Computed values

Within HSE06 ΔSCF on r2SCAN geometries, H_i in monoclinic HfO2 [P21/c] (charge -1, atom: Hf with 1 H at 1.99 Å and 7 O at 2.05 to 2.31 Å, 2.0 Å from the defect) (remark: such values missed their lab check, which had only other elements; the frozen core may make Hf's shifts 10 to 20% too large) is found to have a change in hafnium 4f binding energy from its perfect-crystal value of -0.56 eV. Within PBEsol ΔSCF on HSE06 geometries, a Hf atom (bonded to 7 O at 2.03 to 2.24 Å; 6.3 Å into the orthorhombic HfO2 from the interface) in a stack of o-HfO2(100) on a-SiO2 (remark: atoms' shifts narrowly missed their lab check; one small model of the interface; the frozen core made Hf's shifts 21% too large in test molecules) is found to have a Hf 4f core-level shift relative to the mean binding energy inside orthorhombic HfO2 of 0.07 eV, an initial-state part of the Hf 4f shift (relative to the mean line inside the orthorhombic HfO2) of 0.08 eV and a final-state (screening) part of the Hf 4f shift (relative to the mean line inside the orthorhombic HfO2) of -0.01 eV.